We ran r2SCAN on Mg₂SnZn₂Te₅ [Imm2] (constrained to the Cd₂SnZn₂Te₅ lattice) and found that its ε(0) is 11.
We ran rVV10 on FeCoS₂ [P4̄m2] (constrained to the MnCoS₂ lattice) and found that its lowest Γ-point phonon frequency excluding acoustic modes (imaginary reported as negative) is 220.8 cm⁻¹.
We ran PBEsol on SrAg2GaIn [Imm2] and found that its polycrystalline longitudinal elastic wave velocity v_l is 3.438 km s⁻¹, its polycrystalline transverse sound velocity is 1.604 km s⁻¹ and its elastic Debye temperature θ_D is 189.4 K.
We ran r2SCAN on WMo2Cr [F-43m] (-1.5% biaxial strain in the (001) plane) and found that its average volume per atom is 14 Å^3/atom.